Computed values

[PBEsol] Ba2TiNbS6(10-10) [P-3m1, trigonal], thickness t = 17.5 Å: electron work function = 3.75 eV
[PBEsol] lithium-intercalated graphite (LiC6), (10-10) slab, thickness t = 14.9 Å: electron work function = 5.49 eV
[PW91] C, 2D form (remark: doubtful): electron work function = 4.38 eV
[PBEsol] Ta2NbC3 [I4/mmm], (001) surface, 13.5 Å film: electron work function = 3.72 eV
[PBE] Li4Mg2AuGa(11-20) [R3m, rhombohedral], thickness t = 6.9 Å: electron work function = 3.70 eV
[LDA] rhombohedral Bi(11-20) [R-3m, rhombohedral], thickness t = 11.5 Å: electron work function = 4.52 eV [lab value: Bi (R-3m): work function 4.22 eV (relatively uncertain value, photoemission)]
[LDA] ZrTaS4 [P2/m], sheet, 2 layers: electron work function = 5.55 eV
[HSE06] B2 TiZn(1 1 0), thickness t = 10.9 Å (remark: doubtful: the step to a band edge, which was taken from another method's bands, may not hold here): electron work function = 4.29 eV
[RPBE] TiCoCuAl [P4mm], (110) surface, 9.9 Å film: electron work function = 3.80 eV
[revTPSS] hexagonal Na3Sb [P63/mmc], (10-10) surface, 9.2 Å film: electron work function = 3.11 eV
[PBE] NiH [Fm-3m], (001) surface, 5.6 Å film: electron work function = 4.80 eV
[PBEsol] CrB-type SrSi [Cmcm], (001) surface, 6.1 Å film: electron work function = 3.05 eV
[WC] InTe, (110) film, about 11 Å thick, with Pb for the outermost In: electron work function = 4.04 eV
[LDA] B2 ZrRu(1 1 0), thickness t = 9.1 Å: electron work function = 4.49 eV
[PBE] ordered Hf0.5Ti0.5N(0 0 1) [Pmmn, orthorhombic], thickness t = 12.5 Å: electron work function = 3.64 eV
[rev-vdW-DF2] rocksalt TiN(0 0 1) [Fm-3m, cubic], thickness t = 6.4 Å: electron work function = 3.26 eV [lab value: TiN (Fm-3m): work function 3.74 eV (approximate value)]
[PBEsol] Ti3CN2 [I4/mmm], (001) surface, 12.7 Å film: electron work function = 3.02 eV
[PBEsol] CoCu [P-6m2], (11-20) surface, 8.6 Å film: electron work function = 4.59 eV
[LDA] fluorite-type PtSn2(1 1 1) [Fm-3m, cubic], thickness t = 7.6 Å: electron work function = 4.48 eV
[LDA+U] NiTiO2Br2 [Pmm2], sheet, 2 layers (remark: doubtful): electron work function = 6.55 eV
[PBE+D3] Al3Ag [Pm-3m], (111) surface, 7.0 Å film: electron work function = 4.14 eV
[PBEsol] TiTaRu2(1 1 0) [Fm-3m, cubic], thickness t = 8.8 Å: electron work function = 4.64 eV
[PBE] SnGe [Fmmm], (100) surface, 8.2 Å film: electron work function = 4.17 eV
[PBEsol] HfZrCN(11-20) [R3m, rhombohedral], thickness t = 8.1 Å: electron work function = 3.22 eV